crystal & space group & theory & result \\
\hline
ScHf$_2$Rh$_2$ & Cmcm & r²SCAN & plasma frequency 3.90 eV; rms Fermi velocity 4.10 ×10⁵ m/s; resistivity times mean free path 14.5 ×10⁻¹⁶ Ω m²; lowest plasma frequency 2.04 eV; highest plasma frequency 5.22 eV; resistivity times mean free path along best axis 7.87 ×10⁻¹⁶ Ω m² \\
ScCo$_4$In & F-43m & r²SCAN & plasma frequency 4.03 eV; rms Fermi velocity 2.83 ×10⁵ m/s; resistivity times mean free path 9.88 ×10⁻¹⁶ Ω m²; spin polarisation of current 22 % \\
3R-Nb$_2$CS$_2$ & - & r2SCAN+rVV10 & plasma frequency 3.96 eV; rms Fermi velocity 5.58 ×10⁵ m/s; resistivity times mean free path 18.9 ×10⁻¹⁶ Ω m²; lowest plasma frequency 1.84 eV; highest plasma frequency 4.67 eV; resistivity times mean free path along best axis 13.7 ×10⁻¹⁶ Ω m² \\
CaLaMgAl & F-43m & r²SCAN & plasma frequency 2.71 eV; rms Fermi velocity 4.44 ×10⁵ m/s; resistivity times mean free path 32.2 ×10⁻¹⁶ Ω m² \\
CrRh$_2$Pd & P4/mmm & r²SCAN & plasma frequency 5.76 eV; rms Fermi velocity 4.47 ×10⁵ m/s; resistivity times mean free path 7.19 ×10⁻¹⁶ Ω m²; lowest plasma frequency 3.62 eV; highest plasma frequency 6.58 eV; resistivity times mean free path along best axis 5.66 ×10⁻¹⁶ Ω m² \\
Ta$_4$CoP & P4/mcc & r²SCAN & plasma frequency 2.04 eV; rms Fermi velocity 2.34 ×10⁵ m/s; resistivity times mean free path 30.9 ×10⁻¹⁶ Ω m²; lowest plasma frequency 1.91 eV; highest plasma frequency 2.27 eV; resistivity times mean free path along best axis 27.5 ×10⁻¹⁶ Ω m² \\
YZn$_4$Si$_2$ & Cmmm & r²SCAN & plasma frequency 4.94 eV; rms Fermi velocity 7.92 ×10⁵ m/s; resistivity times mean free path 17.2 ×10⁻¹⁶ Ω m²; lowest plasma frequency 4.32 eV; highest plasma frequency 5.68 eV; resistivity times mean free path along best axis 12.6 ×10⁻¹⁶ Ω m² \\
Ti$_2$WRu & P4/mmm & r²SCAN & plasma frequency 6.59 eV; rms Fermi velocity 5.94 ×10⁵ m/s; resistivity times mean free path 7.05 ×10⁻¹⁶ Ω m²; lowest plasma frequency 5.97 eV; highest plasma frequency 6.87 eV; resistivity times mean free path along best axis 6.40 ×10⁻¹⁶ Ω m² \\
CuPdTe$_3$ & P2$_1$/m & r2SCAN+rVV10 & plasma frequency 2.75 eV; rms Fermi velocity 4.20 ×10⁵ m/s; resistivity times mean free path 29.6 ×10⁻¹⁶ Ω m²; lowest plasma frequency 1.72 eV; highest plasma frequency 3.47 eV; resistivity times mean free path along best axis 19.4 ×10⁻¹⁶ Ω m² \\
Hf6ZnAl2 & P-62m & r²SCAN & plasma frequency 4.00 eV; rms Fermi velocity 3.99 ×10⁵ m/s; resistivity times mean free path 13.1 ×10⁻¹⁶ Ω m²; lowest plasma frequency 1.70 eV; highest plasma frequency 6.50 eV; resistivity times mean free path along best axis 5.16 ×10⁻¹⁶ Ω m² \\
dimagnesium germanide & P-62m & r²SCAN & plasma frequency 3.23 eV; rms Fermi velocity 7.53 ×10⁵ m/s; resistivity times mean free path 37.4 ×10⁻¹⁶ Ω m²; lowest plasma frequency 2.42 eV; highest plasma frequency 4.43 eV; resistivity times mean free path along best axis 21.1 ×10⁻¹⁶ Ω m² \\
ScZr3Mn8 & Cm & r²SCAN & plasma frequency 2.04 eV; rms Fermi velocity 1.97 ×10⁵ m/s; resistivity times mean free path 24.9 ×10⁻¹⁶ Ω m²; lowest plasma frequency 1.68 eV; highest plasma frequency 2.38 eV; resistivity times mean free path along best axis 19.0 ×10⁻¹⁶ Ω m² \\